[r²SCAN+rVV10] Mo(110) with a half-monolayer (2×1) array of O adatoms in 3-fold hollow positions, reaction MoO2Cl2 → MoO2Cl* + Cl* (dissociative adsorption), 1.12 nm² cell (remark: its electronic state is in doubt; other bonds change too): zero-point vibrational contribution to the energy of the activated complex, relative to the separated reactants = -0.01 eV